Computed values

gas-phase dissociation C6F14 → n-C4F9 + C2F5, parent molecule: perfluorohexane | r2SCAN-D4//ωB97X-D3(BJ) (remark: not checked against measurements) | D_0 3.32 eV